Calculated properties

crystal & symmetry & theory & remark & ω$_{max}$(Γ) [1/cm] \\
\hline
LiSrIrH$_{6}$ & F$\bar{4}$3m, No. 216 & LDA & without LO-TO splitting & 2069 \\
ScLiSe$_{2}$ & R3m, No. 160 & r2SCAN & without LO-TO splitting & 420 \\